First-principles data

crystal & space group & theory & remark & result & measured \\
\hline
LaAlSiH & P4/nmm & DFT-r2SCAN & - & total magnetic moment per atom 0.00 μ_B/atom & - \\
V2SbS4Cl3 & P3 & DFT-r2SCAN & the magnetic order is undecided & total magnetic moment per atom 0.20 μ_B/atom & - \\
Na3As & P6_3/mmc & r²SCAN with spin-orbit coupling & - & spin splitting at the top of the valence band with the r2SCAN meta-GGA 0.000 meV; valence-band-edge Rashba constant calculated with r²SCAN 0.00 eV Å; CBM spin splitting (r2SCAN) 0.000 meV; Rashba parameter at the conduction band minimum (r2SCAN) 0.00 eV Å; valley splitting at the valence band maximum (r2SCAN) 0.000 meV & - \\
Na2AuAs & Cmcm & DFT-HSE06 & - & theoretical E_g (direct) 0.81 eV; theoretical E_g (with SOC) 0.70 eV; mass density 5.78 g/cm^3; energy relative to competing phases -71 meV per atom & - \\
cubic TaC & - & DFT-r2SCAN & - & mass density 14.43 g/cm^3; energy relative to competing phases -32 meV per atom; cohesive energy 8.47 eV per atom; DOS at E_F 0.30 per eV per atom & density = 14.5 g/cm³ (cubic, 293 K), cohesive energy = 8.51 eV per atom (cubic, atomization energy from thermochemical data at 298 K) \\
Pb2FeSbO6 & C2/m & DFT-r2SCAN & - & average volume per atom 12.7 Å³ per atom & - \\
Ta2BAs & P6_3/mmc & DFT-PBE & - & mass density 12.52 g/cm^3; energy relative to competing phases 49 meV per atom; cohesive energy 7.01 eV per atom; DOS at E_F 0.24 per eV per atom & - \\
CuMn7O12 & Imm2 & DFT-r2SCAN & - & mass density 5.51 g/cm^3; energy relative to competing phases 66 meV per atom; cohesive energy 4.91 eV per atom; DOS at E_F 0.20 per eV per atom & - \\